Calculated properties

With HSE06, we obtain for the complex formed by a Sr atom occupying a Hf lattice site and a Sr atom occupying a Hf lattice site in monoclinic hafnium(IV) oxide (space group P21/c) (remark: the host may rearrange around Sr_Hf–Sr_Hf(+1); a lower state of Sr_Hf–Sr_Hf(+1) may be missing; the host may rearrange around Sr_Hf(+2)) a complex binding energy (Fermi level at the host's own trapped hole's level, positive means attraction) of 0.41 eV.
Calculations on C on O's site next to Sc on Zr's site in monoclinic ZrO2 (space group P21/c) with HSE06 (remark: C_O–Sc_Zr(+3) has rearranged away from the named sites) yield a complex binding energy (E_F at midgap, positive means attraction) of 1.63 eV.
With r2SCAN, we obtain for Mg on Si's site next to interstitial F in α-quartz SiO2 (space group P3221) (remark: Mg_Si–F_i can rearrange into a lower defect; F_i can rearrange into a lower defect) a complex binding energy (Mg_Si (q = -1) + F_i (q = -1) → (Mg_Si-F_i) (q = -2), positive means attraction) of 0.11 eV.
With r2SCAN, we obtain for the complex formed by a Li atom occupying a Ga lattice site and a Zr atom occupying a Ga lattice site in monoclinic gallium sesquioxide a complex binding energy (Li_Ga (q = +1) + Zr_Ga (q = +1) → (Li_Ga-Zr_Ga) (q = +2), positive means attraction) of -0.19 eV, a complex binding energy (Li_Ga (q = 0) + Zr_Ga (q = +1) → (Li_Ga-Zr_Ga) (q = +1), positive means attraction) of 0.36 eV, a complex binding energy (Li_Ga (q = -1) + Zr_Ga (q = +1) → (Li_Ga-Zr_Ga) (q = 0), positive means attraction) of 0.83 eV and a complex binding energy (Li_Ga (q = -2) + Zr_Ga (q = +1) → (Li_Ga-Zr_Ga) (q = -1), positive means attraction) of 1.19 eV.
Calculations on the complex formed by a C atom occupying an Al lattice site and a Ge atom occupying an Al lattice site in sapphire (aluminum(III) oxide) with HSE06 (remark: C_Al–Ge_Al(-2) has rearranged away from the named sites; the host may rearrange around C_Al–Ge_Al(-2)) yield a complex binding energy (C_Al (q = -1) + Ge_Al (q = -1) → (C_Al-Ge_Al) (q = -2), positive means attraction) of 1.72 eV.